When CaEu₂O₆Te (space group R-3) is calculated with r²SCAN, the local magnetic moment on Eu is 6.73 μ_B. When Cu₃Ni₃Te₈ (space group R-3m) is calculated with r²SCAN, the local magnetic moment on Ni is 0.41 μ_B. We ran r²SCAN+U on MoNb₃O₁₂Sr₄ (space group Im-3m) and found that its local magnetic moment on Nb is -0.24 μ_B and its local magnetic moment on Mo is 1.47 μ_B. We ran r²SCAN+rVV10 on Cl₄Pu (space group Cmmm) and found that its local magnetic moment on Pu is 3.88 μ_B. When AgV2F12 (space group P-1) is calculated with r²SCAN+rVV10, the local magnetic moment on Ag is 0.59 μ_B. We ran r²SCAN on F₈GdLaLi₂ (space group I-4) and found that its local magnetic moment on Gd is 6.87 μ_B. We ran r²SCAN+rVV10 on C13H18Cl2FeN4O (space group P1) and found that its local magnetic moment on Fe is 3.41 μ_B and its local magnetic moment on O is 0.04 μ_B. We ran r²SCAN+U+rVV10 on CuHO₅STl (space group P2₁/m) and found that its local magnetic moment on Cu is 0.74 μ_B.